First-principles data

## carborundum (SiC) (space group P3m1, #156), (11-20)-plane biaxial strain: -1.5%
r2SCAN+D3(BJ)-ATM results
E_strain: 8.662 meV per atom
mean biaxial stress (tension positive): -9.198 GPa

## MgHgZn2Te4 (space group P3m1, #156), (0001)-plane biaxial strain: -2%
PET-OMat-S (machine-learned potential) results
remark: without LO-TO splitting
ω_max(Γ): 271 cm⁻¹

## MgCdZnO3 (space group Imm2)
HSE06 results
computed smallest direct gap: 2.284 eV

## Au2SbTe (space group P-6m2), on the lattice of Cu2SbTe
r2SCAN+SOC results
remark: doubtful
average band velocity magnitude at E_F: 10.46 10⁵ m/s

## Pb2MgSSe2 (space group Imm2, #44)
r2SCAN results
E_form: -0.91 eV per atom

## Rb2Ra2SO2 (space group C2/m, #12)
r2SCAN+D4 results
ΔE_mix vs. C2/m Rb2Ra2O3 and C2/m Rb2Ra2S3: -7.624 meV per atom

## Zr2VMo (space group Fm-3m, #225)
TPSS results
remark: not the ground state
V/N: 18.6 A^3/atom

## NaKH2 (space group R3m, #160)
PBEsol results
V/N: 17.9 A^3/atom

## SbGaO3 (space group Pcca, #54)
r2SCAN results
mass density: 5.941 g/cm3
average nearest-neighbour interatomic distance: 1.892 Å
a-axis lattice constant: 5.338 Å
b: 5.042 Å
lattice constant c: 9.947 Å
avg. NN distance at the Sb site (4 neighbors): 2.137 Å

## BeAg2GeTe4 (space group I-42m, #121)
LDA results
remark: doubtful: it includes the strain energy of another functional's geometry
E_form: -0.03 eV per atom

## Ga4AsPSb2 (space group I-4, #82)
r2SCAN results
computed band-gap energy: 0.91 eV

## LiAgIn2Se2S2 (space group C2, #5)
r2SCAN results
computed band-gap energy: 1.50 eV

## KGdTe2 (space group R-3m, #166), +1.6% strain along [0001], no Poisson relaxation
PBEsol results
min. optical phonon freq. at Γ (imag. as negative): 83.56 cm⁻¹

## ScIr2AuB2 (space group Cmmm)
r2SCAN results
V/N: 13.6 A^3/atom

## antiperovskite Co3PdN
BEEF-vdW results
min. optical phonon freq. at Γ (imag. as negative): 108.6 cm⁻¹

## BeCuGaTe3 (space group Cm)
PBEsol results
remark: doubtful
mean high-frequency relative permittivity: 11.32
isotropically averaged refractive index n(λ → ∞): 3.365